O$_{2}$_ads → 2 O_ads on Ru(0001) (CO precoverage = 5.9 nm⁻²), lateral cell area: 1.02 nm² by optB88-vdW//rev-vdW-DF2 (remark: the same calculation in rev-vdW-DF2 missed its lab check on clean surfaces' barriers; any barrier to entering the layer is left out; no saddle, as the path falls straight to the products) => E$_{max}$ of the proposed path vs. gas-phase reactant -2.21 eV
splitting of surface-bound HCl into adsorbed chlorine and hydrogen atoms on Rh(100) by optB88-vdW//rev-vdW-DF2 (remark: the same calculation in rev-vdW-DF2 missed its lab check; no saddle, as the path falls straight to the products; a reactant or product has no intact minimum) => E$_{max}$ of the proposed path vs. gas-phase reactant -0.31 eV
reaction Al(iPr-amd)(CH3)2* → Al(iPr-amd)(CH3)* + CH3* on Co(0001), iPr-amd: N,N'-diisopropylacetamidinate by RPBE//rev-vdW-DF2 (remark: no saddle, as the path falls straight to the products) => E$_{max}$ of the proposed path vs. gas-phase reactant 2.32 eV
elementary step MoO$_{2}$F$_{2}$* → MoO$_{2}$F* + F* on Si-covered Mo(110) with 10.7 preadsorbed Si atoms per nm², lateral cell area: 1.12 nm² by r2SCAN+rVV10//rev-vdW-DF2 (remark: the same calculation in rev-vdW-DF2 missed its lab check on clean surfaces' barriers; no saddle, as the path falls straight to the products) => E$_{max}$ of the proposed path vs. gas-phase reactant -2.68 eV
reaction Ti(CH3)2Cp2* → Ti(CH3)Cp2* + CH3* on Si-terminated C54-TiSi2(111) precovered with 8.8 Cl per nm², lateral cell area: 1.82 nm² by rev-vdW-DF2 (remark: this method missed its lab check on clean surfaces' barriers; the barrier may be far too high, as the path may not begin at the reactant's lowest pose; the surface itself rearranges; counts from the reactant's rearranged layer; the top may be too high, as its layer is in a higher form than the reactant's; may include a further rebuilding of the surface; any barrier to entering the layer is left out; no saddle, and the path may rise further) => E$_{max}$ of the proposed path vs. gas-phase reactant -0.18 eV
the reaction AlH3(N(CH3)3)* → AlH3* + N(CH3)3* on Al/Sc-terminated Al3Sc(111) precovered with 5.2 I per nm², 1.16 nm² cell by RPBE//rev-vdW-DF2 (remark: no saddle was found on the path) => E$_{max}$ of the proposed path vs. gas-phase reactant 0.82 eV, difference in the proposed energy profile's maximum, precovered minus clean surface, with the gas phase as energy zero 0.99 eV
reaction Ru(C6H6)(chd)* → Ru(C6H6)* + chd* on Al-terminated RuAl(100) precovered with 1.2 chd per nm², 1.61 nm² cell, chd: 1,3-cyclohexadiene by RPBE//rev-vdW-DF2 (remark: no saddle, and the path may rise further) => E$_{max}$ of the proposed path vs. gas-phase reactant 4.31 eV
the reaction Si2H6* → SiH3SiH2* + H* on Si-terminated NbSi2(10-12) precovered with 9.1 Cl per nm², 1.53 nm² cell by rev-vdW-DF2 (remark: this method missed its lab check on clean surfaces' barriers; the layer has a lower arrangement that the search missed; the surface itself rearranges; counts from the reactant's rearranged layer; the top may be too high, as its layer is in a higher form than the reactant's; the search may have missed a lower arrangement of the layer; may include a further rebuilding of the surface; the barrier may be far too high, as the top wasn't joined to the reactant; getting through the layer probably has a higher barrier; no saddle, as the path falls straight to the products) => E$_{max}$ of the proposed path vs. gas-phase reactant 0.59 eV